{"compound": "SnP₂Se₃S₃", "space_group": "R3", "method": "r2SCAN+rVV10", "remark": "without LO-TO splitting", "highest Γ-point phonon frequency [cm-1]": 544}
{"compound": "MgAs4", "space_group": "P41212", "method": "r2SCAN", "remark": "without LO-TO splitting", "highest Γ-point phonon frequency [cm-1]": 288}
{"compound": "Sr3Lu4O9", "space_group": "R32", "method": "r2SCAN", "remark": "has imaginary modes; without LO-TO splitting", "highest Γ-point phonon frequency [cm-1]": 680}
{"compound": "IrHfSr₂O₆", "space_group": "C2/m", "method": "r2SCAN", "remark": "has imaginary modes; without LO-TO splitting", "highest Γ-point phonon frequency [cm-1]": 831}
{"compound": "A-site-ordered perovskite V₄Cu₃AgO₁₂", "method": "r2SCAN", "remark": "has imaginary modes; without LO-TO splitting", "highest Γ-point phonon frequency [cm-1]": 577}
{"compound": "inverse trirutile WCr₂O₆", "method": "r2SCAN+U", "remark": "without LO-TO splitting", "highest Γ-point phonon frequency [cm-1]": 861}
{"compound": "K3Sc(PO4)2", "space_group": "P-3", "method": "r2SCAN", "remark": "without LO-TO splitting", "highest Γ-point phonon frequency [cm-1]": 1157}
{"compound": "Th₂N₂Te", "space_group": "I4/mmm", "method": "r2SCAN", "remark": "without LO-TO splitting", "highest Γ-point phonon frequency [cm-1]": 537}
{"compound": "GaInZn₂O₅", "space_group": "P6₃/mmc", "method": "r2SCAN", "remark": "without LO-TO splitting", "highest Γ-point phonon frequency [cm-1]": 636}
{"compound": "VMoO2", "space_group": "Pc", "method": "r2SCAN+U", "remark": "without LO-TO splitting", "highest Γ-point phonon frequency [cm-1]": 651}
{"compound": "Ir₂Ni", "space_group": "Immm", "method": "r2SCAN", "remark": "without LO-TO splitting", "highest Γ-point phonon frequency [cm-1]": 218}
{"compound": "WScO₄", "space_group": "Cmmm", "method": "r2SCAN+U", "remark": "without LO-TO splitting", "highest Γ-point phonon frequency [cm-1]": 836}